Computed values

Within PBEsol, a TiSe(001) slab in No. 62 (12.3 Å thick film) is found to have an average nearest-neighbor distance ⟨dNN⟩ of 2.500 Å, a film thickness t from the outermost nuclear positions of 11.21 Å and a closest atom–atom distance of 2.436 Å.
Within PBE+D3(BJ), an ultrathin sheet of ordered Sb2S1.5Se0.5Te in No. 6 (1L nanosheet) is found to have an average nearest-neighbor distance ⟨dNN⟩ of 2.779 Å, a geometric thickness (center to center of the outermost atoms) of 6.998 Å, a unit cell dimension a of 4.023 Å and a b-axis lattice constant of 6.946 Å.
a TiMoN(100) slab in No. 119 (4.2 Å thick film) was studied in PBE, where its average nearest-neighbor distance ⟨dNN⟩ equals 2.035 Å, its film thickness t from the outermost nuclear positions equals 2.905 Å and its closest atom–atom distance equals 2.007 Å.
Within PBE, a (10-11) surface slab of Ni3S2 (approximately 12 Å thick, with Ga on the outermost Ni sites) is found to have an average nearest-neighbor distance ⟨dNN⟩ of 2.298 Å, a geometric thickness (center to center of the outermost atoms) of 12.26 Å and a nearest-neighbour distance from a substitution site to the rest of the slab of 2.666 Å.
The (10-10) surface of Li6AgZn in R-3m (3.9 Å film) was studied in PBEsol, where its average nearest-neighbor distance ⟨dNN⟩ equals 2.638 Å, its film thickness t from the outermost nuclear positions equals 4.238 Å and its closest atom–atom distance equals 2.522 Å.
Within rev-vdW-DF2, an ultrathin sheet of Fe2PCl in No. 99 (3-layer slab) (remark: doubtful) is found to have an average nearest-neighbor distance ⟨dNN⟩ of 2.186 Å, a geometric thickness (center to center of the outermost atoms) of 12.47 Å and an average interlayer distance d of 4.998 Å.
Within PBE, a Nb2CN(11-20) slab in No. 166 (6.3 Å thick film) is found to have an average nearest-neighbor distance ⟨dNN⟩ of 2.097 Å, a film thickness t from the outermost nuclear positions of 4.767 Å and a closest atom–atom distance of 2.051 Å.
Within PBE, a CaTiO2Te(11-20) slab in No. 156 (3.7 Å thick film) is found to have an average nearest-neighbor distance ⟨dNN⟩ of 2.085 Å, a film thickness t from the outermost nuclear positions of 3.280 Å and a closest atom–atom distance of 1.867 Å.
The (101) surface of Na2Au in I4/mcm (6.6 Å film) was studied in PBEsol, where its average nearest-neighbor distance ⟨dNN⟩ equals 2.883 Å, its film thickness t from the outermost nuclear positions equals 5.280 Å and its closest atom–atom distance equals 2.749 Å.
The (10-10) surface of ZrSiC2 in P63mc (14.2 Å film) was studied in r2SCAN, where its average nearest-neighbor distance ⟨dNN⟩ equals 1.942 Å, its film thickness t from the outermost nuclear positions equals 13.98 Å and its closest atom–atom distance equals 1.785 Å.
a Na2Be2O3(001) slab in No. 14 (4.9 Å thick film) was studied in r2SCAN, where its average nearest-neighbor distance ⟨dNN⟩ equals 1.761 Å, its film thickness t from the outermost nuclear positions equals 4.080 Å and its closest atom–atom distance equals 1.526 Å.
Within PBEsol, an alpha-NiS(11-20) slab in No. 194 (3.4 Å thick film) is found to have an average nearest-neighbor distance ⟨dNN⟩ of 2.202 Å, a film thickness t from the outermost nuclear positions of 2.061 Å and a closest atom–atom distance of 2.202 Å.